Computed values

Within PBEsol on r²SCAN geometries, an Si atom occupying an Ni site in amorphous Ni50Zr50 (averaged over sites) (remark: not checked against measurements; a learned potential made the glass; only 2 sites gave a value; sites were chosen for an easy hop of the host's atom) is found to have a solute–vacancy binding energy for an adjacent Ni vacancy (positive = attraction) of 0.07 eV and an E_m (hop into adjacent Ni vacancy) of 0.74 eV.
an Ga atom occupying an Ni site in amorphous Ni55W45 (averaged over sites) was studied in PBEsol on r²SCAN geometries (remark: not checked against measurements; a learned potential made the glass; only 2 sites gave a value; sites were chosen for an easy hop of the host's atom), where its solute–vacancy binding energy for an adjacent Ni vacancy (positive = attraction) equals -0.01 eV.
Nb on Ni's site in amorphous Ni50Ta50 (mean over sites) was studied in PBEsol on r²SCAN geometries (remark: not checked against measurements; a learned potential made the glass; only 2 sites gave a value; sites were chosen for an easy hop of the host's atom), where its solute–vacancy binding energy for an adjacent Ni vacancy (positive = attraction) equals 0.30 eV.